First-principles data

ωB97M-V//ωB97X-D3(BJ) gives the gas-phase EI fragmentation pathway BCl₂(NH₃) + e⁻ → [BCl₂]⁺ + NH₃ + 2e⁻ (remark: not checked against measurements) an E_th (thermochemical, 0 K) of 8.27 eV.